Calculated properties

According to HSE06@PBE, GaAl2P3 (Cc) has a computed VBM–CBM gap of 2.30 eV.